{"formula": "SiO2/Si0.75Ge0.25(001) strained to Si", "case": "Si dangling bond (backed by two Si and one Ge, a model of the Pb1 centre) near the interface, 1.0 Å into the Si0.75Ge0.25 from interface 1, total charge -1, reaction: Si-H + H in a bond of the channel → bare Si + H2", "xc": "HSE06 hybrid DFT", "remark": "one path at one site in one model; the bonds that change differ from those named; the products have a lower arrangement; this method missed its lab check", "energy of the final state relative to the neutral dangling bond alone, H2 in the gas and an electron at the conduction edge of Si0.75Ge0.25 [eV]": 0.07}